First-principles data

## CuBiO3 (#62), (1 0 0) facet, 13.2 Å slab
vdW-DF-cx results
density of states within about 0.2 eV of the Fermi level: 0.335 states/eV per atom

## Co2AuAgSn4 (#10), neutral silver-site vacancy, cell size N_atoms = 32
LDA results
density of states within about 0.4 eV of the Fermi level: 0.717 states/eV per atom

## Y4ZnN3 (#194), neutral yttrium antisite on the zinc site, pure-element reservoirs, 48-atom supercell
MACE-MPA-0 (machine-learned potential) results
formation energy: 1.42 eV

## PdNiSn4 (#123)
MACE-MPA-0 (machine-learned potential) results
remark: without LO-TO splitting
highest zone-center phonon frequency: 156 cm-1

## zincblende GaN (#216), cobalt substituting for gallium, 1 out of 16
PBEsol results
net spin moment of the cell: 4 μB
largest spin moment on one atom: 2.550 μB

## Cd4HgSeTe4 (#8), (0 1 0) facet, 4.5 Å slab
HSE06 results
calculated smallest direct gap: 2.561 eV

## Ta2SnO6 (C2/m), (010) surface, 7.7 Å film
r²SCAN+rVV10 results
calculated band gap: 2.80 eV

## In2AlAs3 (#44), (0 1 0) facet, 18.9 Å slab
HSE06@PBE results
calculated band gap: 1.33 eV

## Zr2TaC2N (P3m1), (11-20) surface, 4.8 Å film
MS-PBEl results
density of states within about 0.2 eV of the Fermi level: 0.367 states/eV per atom

## RbCdInI6 (P312)
MACE-MPA-0+D3(BJ) (machine-learned potential) results
remark: doubtful: it relaxed to a cell whose proportions differ from the given one's by over 8%
elastic constant C44: 5.25 GPa
highest zone-centre vibration of the computed cell: 136.3 cm⁻¹
Poisson's ratio (Hill average): 0.381
longitudinal speed of sound in a polycrystal: 2.006 km/s
transverse speed of sound in a polycrystal: 0.879 km/s
elastic Debye temperature: 84.49 K

## BiRhBr6 (#5), sheet, layer count 1
LDA results
remark: doubtful: it includes the strain energy of another functional's geometry
formation energy: -0.82 eV/atom

## Hf2PtGa2 (#12)
SevenNet-l3i5 (machine-learned potential) results
bulk modulus: 126 GPa

## Pd5Ag (#123), neutral palladium-site vacancy (site 3 of 3), Pd-rich environment, 54 atoms per supercell
HSE06 results
remark: doubtful: it includes the strain energy of another functional's geometry
formation energy: 1.21 eV

## RuRh4Al5 (#123), (1 1 0) facet, 4.2 Å slab
PET-MAD-S 1.6 (machine-learned potential) results
surface energy: 2.28 J/m2

## CrAl2, (001) film, ~12 Å thick, outermost Al replaced by Mg
HSE06 results
calculated band gap: 0.00 eV

## MgHgS2 (#33)
PET-OMat-S (machine-learned potential) results
shear modulus (Hill average): 17.63 GPa
Young's modulus (Hill average): 47.58 GPa
Poisson's ratio (Hill average): 0.349
longitudinal speed of sound in a polycrystal: 3.977 km/s
transverse speed of sound in a polycrystal: 1.914 km/s
elastic Debye temperature: 219.3 K

## Lu2Ru2O7 (#227), molybdenum substituting for ruthenium, 1 out of 8
HSE06 results
remark: doubtful: it includes the strain energy of another functional's geometry
substitution energy: -2.14 eV

## CsYMnBr6 (#149), (11-20) facet, 7.0 Å slab
LDA results
largest spin moment on one atom: 4.245 μB

## Ge2STe (#11), (1 1 0) facet, 9.9 Å slab
HSEsol+SOC results
calculated smallest direct gap: 1.220 eV

## SnGeSSe3 (#11)
LDA results
remark: doubtful: it includes the strain energy of another functional's geometry
formation energy: -0.27 eV/atom

## WReSe4 (#59), sheet, number of layers: 2
HSE06+D3(BJ) results
calculated band gap: 0.00 eV

## Ta8W (#139)
PBEsol results
density of states within about 0.2 eV of the Fermi level: 1.185 states/eV per atom
shear modulus (Hill average): 79.03 GPa
Young's modulus (Hill average): 211.6 GPa
elastic constant C11: 319.8 GPa
elastic constant C12: 170.3 GPa
elastic constant C13: 164.8 GPa

## Ni2Si (#59), (0 1 0) facet, 7.5 Å slab
r²SCAN results
mean distance to the nearest neighbour: 2.296 Å
distance between the film's outermost nuclei: 5.904 Å
shortest distance between two atoms: 2.281 Å

## Ti3TaC2 (#166), boron substituting for carbon (next to 6 Ti), 1 out of 8
r²SCAN+SOC results
density of states within about 0.4 eV of the Fermi level: 0.648 states/eV per atom